First-principles data

crystal; case; theory; remark; ¹⁷O quadrupole coupling constant (C_Q) [MHz]
amorphous-phase InGaZnO4; O atom (bonded to 1 Ga and 3 Zn at 1.84 to 2.05 Å), sample 8, generated by quenching, no defect introduced; LAK on r2SCAN geometries; "such values missed their lab check; a learned potential made the glass"; -2.35